First-principles data

Task: estimate the HSE06 hybrid DFT result for a defect pair of a P dopant on a N site and a vacant Ga site in wurtzite GaN (total spin moment of 1 μB in the -2 charge state and 0 μB in the -3 charge state) (remark: the same atoms are lower as another defect; such barriers missed their lab check, and real ones can be far lower).
Answer: classical capture barrier from the configuration-coordinate curves (electron capture at charge -2) 0.01 eV and Marcus capture barrier (electron capture at charge -2) 0.01 eV

Task: estimate the ωB97M-V/SMD//B3LYP-D4 result for the first intermediate in the aqueous cleavage of the Ge-Ge bond of GeH(GeH3)(OH)-GeH3 (a cluster model of germanium) by NH2O⁻ (3 further explicit waters, etchant at 1 mol/L, associative path; at this point: adduct).
Answer: Ge-Ge Wiberg bond order (bond to the leaving group) 0.95, intrinsic atomic orbital charge on the central Ge 0.59 e and intrinsic atomic orbital charge on the leaving Ge 0.22 e

Q: What does RPBE//r2SCAN+rVV10 give for the removal of one surface atom as AlF3(g) on (0001) surface of AlN with an F : top-Al ratio of 3 : 4, loaded with 4.0 HF/nm² (simulation cell with a 1.00 nm² cross-section parallel to the surface) (remark: not checked against measurements; a rebuilt layer, which a real surface needn't reach; an upper bound; the polar slab has an unscreened field)?
A: The removal energy (at the easiest site found, with any ligands taken from the surface) is 2.18 eV.

Task: estimate the LAK with a full core hole on r2SCAN geometries result for an O atom (neighbours In at 2.03 Å (which has 5 O), In at 2.12 Å (5 O), In at 2.17 Å (5 O); 2.7 Å from the defect) at an O vacancy (charge 0; the missing O was bonded to 3 In; nearest metals In at 1.7 Å, In at 2.1 Å, In at 2.5 Å, In at 3.1 Å and In at 3.1 Å) in amorphous In-Ga-Zn oxide (In:Ga:Zn = 4:1:1) (1 eV broadening, energy scale calibrated to ZnO's measured peak) (remark: such values missed their lab check; a learned potential made the glass; it may ionize in a larger cell).
Answer: onset of the O K-edge absorption (where the cross-section reaches 0.25 Mb) 530.87 eV, centroid of the O K-edge absorption (over 528 to 548 eV) 538.32 eV, peak energy of the O K-edge absorption (1st of 4 peaks) 532.6 eV, peak energy of the O K-edge absorption (2nd of 4 peaks) 535.9 eV, peak energy of the O K-edge absorption (3rd of 4 peaks) 538.1 eV and peak energy of the O K-edge absorption (4th of 4 peaks) 545.5 eV

Task: estimate the HSE06 hybrid DFT result for Co on Si's site in zinc-blende SiGe (space group F-43m) (an ordered alloy, charge -1, spin 1, about Cs symmetry, nucleus: Si with 4 Ge at 2.39 to 2.41 Å, 3.92 Å from the atom with the most spin, mean of 2 alike).
Answer: net spin on the atom (in its Voronoi cell) 0.015 electrons, net s spin on the atom (in its PAW sphere) 0.002 electrons, net p spin on the atom (in its PAW sphere) 0.003 electrons and net d spin on the atom (in its PAW sphere) 0.001 electrons

Q: What does ωB97X-D3(BJ) give for the gas-phase oxidative addition Rh(CH2CHCH2)(CO) + HBr → RhH(CH2CHCH2)Br(CO)?
A: The Br-H distance (broken bond, in the product) is 2.98 Å, the Br-H Mayer bond order (broken bond, in the product) is 0.02, the Rh-Br distance (new bond in the product) is 2.45 Å, the Rh-Br Mayer bond order (new bond in the product) is 0.83, the Rh-H distance (new bond in the product) is 1.49 Å and the Rh-H Mayer bond order (new bond in the product) is 0.93.

Task: estimate the RPBE-D3//r2SCAN+rVV10 result for Cl₂/bixbyite-In₂O₃(111) (clean surface) (0.56 intact molecules per nm²) (remark: not checked against measurements; at best metastable, as a reacted form is lower in r2SCAN+rVV10).
Answer: adsorption energy (negative if bound) -0.48 eV

Task: estimate the r2SCAN meta-GGA result for a recoiling W atom in WSe₂ (2H, bonded to 6 Se, 150-atom periodic cell, 0 K, lattice optimised with r2SCAN+rVV10, four-index PKA direction [-0.32 1 -0.68 -0.47], 16° from the closest bond, path 0.7 Å from the Se atom lying 2.4 Å ahead, E_R = 29.7 eV (single run)) (remark: not checked against measurements).
Answer: potential energy over the perfect crystal's (at the trajectory's highest frame) 22.90 eV